We ran PBEsol on cubic rubidium zinc fluoride (in the KZnF3 lattice) (remark: doubtful) and found that its hole mass (harmonic mean over directions) is 1.074 m_e.